DFT results

| compound | space group | method | result |
|---|---|---|---|
| Co3Y3Si7 | Amm2 | r²SCAN | plasma frequency along the a axis 3.9 eV; ħω_p,b 4.1 eV; Drude plasma energy ħω_p in the c direction 2.1 eV |
| MgZn2-type Na2Cs | - | r²SCAN | intraband plasma frequency Ωp 2.8 eV; RMS Fermi speed 0.55 ×10⁶ m/s; density of states at the Fermi level for both spins 0.56 per eV per atom; total e–ph coupling constant 0.23; transport electron-phonon coupling constant 0.22; λtr-weighted median phonon energy 9.4 meV |
| CuNbSi2 | P4/nmm | r²SCAN | plasma frequency along the a axis 2.1 eV; Drude plasma energy ħω_p in the c direction 2.5 eV |
| Sn4Fe3 | C2/m | GGA-PBEsol | Drude plasma frequency for carriers of each spin separately 1.8 eV; per-spin electronic density of states D(EF) 0.35 per eV per atom; λe-ph (spin-up and spin-down carriers, each) 0.39; electron–phonon transport coupling constant λtr for carriers of either spin 0.39 |
| TiU2 | P6/mmm | PBEsol + SOC | intraband plasma frequency Ωp 3.3 eV; RMS Fermi speed 0.22 ×10⁶ m/s; density of states at the Fermi level for both spins 1.58 per eV per atom; total e–ph coupling constant 0.58; transport electron-phonon coupling constant 0.69; λtr-weighted median phonon energy 8.7 meV |
| TaB | Cmcm | PBEsol + SOC | intraband plasma frequency Ωp 4.5 eV; RMS Fermi speed 0.66 ×10⁶ m/s; density of states at the Fermi level for both spins 0.20 per eV per atom; total e–ph coupling constant 0.23; transport electron-phonon coupling constant 0.22; λtr-weighted median phonon energy 23 meV |
| InPtLa | P-62m | r²SCAN | intraband plasma frequency Ωp 3.2 eV; RMS Fermi speed 0.35 ×10⁶ m/s; logarithmic average phonon frequency ω_log 9.8 meV; α²F(ω)/ω-weighted RMS phonon energy 11 meV; electron-phonon coupling constant λ times mean square phonon energy 75 meV²; λ-weighted median phonon energy 9.9 meV |
| ZrPd2Si2 | I4/mmm | r²SCAN | plasma frequency along the a axis 4.8 eV; Drude plasma energy ħω_p in the c direction 6.7 eV |